cubic ordered AlAs<sub>0.25</sub>P<sub>0.75</sub> in P-43m by r²SCAN+D3(BJ) → hole mass (harmonic mean over directions) 0.336 m_e
rhombohedral K<sub>4</sub>CdAsP in R3m by DFT-LDA → hole mass (harmonic mean over directions) 1.932 m_e